PBEsol run on ZrTi5 [No. 189], (10-10)-oriented surface, film 13.3 angstroms in thickness finished: surface energy = 2.16 J/m²
PBEsol run on Sr6MgAg [I4/mmm], (100) surface, 14.3 Å film finished: surface energy = 0.43 J/m²
r²SCAN run on KAg2VO4 [No. 121], (100)-oriented surface, film 8.7 angstroms in thickness finished: surface energy = 0.43 J/m²
PET-MAD-S 1.6 (machine-learned potential) run on Ca4Au5In [No. 123], (110)-oriented surface, film 10.1 angstroms in thickness finished: surface energy = 0.64 J/m²
r²SCAN+SOC run on Ta2Sn [No. 139], (101)-oriented surface, film 9.8 angstroms in thickness finished: surface energy = 2.50 J/m²
HSE06 run on Co6BSn2 [No. 225], (111)-oriented surface, film 8.6 angstroms in thickness (remark: doubtful: it includes the strain energy of another functional's geometry) finished: surface energy = -0.40 J/m²
PBEsol run on BaZn2Sb2 [No. 129], (100)-oriented surface, film 12.6 angstroms in thickness finished: surface energy = 0.46 J/m²
AM05 run on BaLa2Zn3 [No. 123], (101)-oriented surface, film 14.3 angstroms in thickness (remark: doubtful: it includes the strain energy of another functional's geometry) finished: surface energy = 1.08 J/m²
HSE06 run on Hf3TaNb2C6 [C2/m], (010) surface, 9.6 Å film (remark: doubtful: it includes the strain energy of another functional's geometry) finished: surface energy = 3.64 J/m²
r²SCAN+SOC run on CaInClBr2 [No. 63], (110)-oriented surface, film 12.2 angstroms in thickness (remark: doubtful: it includes the strain energy of another functional's geometry) finished: surface energy = 0.27 J/m²
PBEsol run on SrMgAgAl2 [No. 44], (010)-oriented surface, film 9.0 angstroms in thickness finished: surface energy = 0.94 J/m²
N12 run on Hg2ZnTe3 [No. 9], (010)-oriented surface, film 13.5 angstroms in thickness (remark: doubtful: it includes the strain energy of another functional's geometry) finished: surface energy = 0.13 J/m²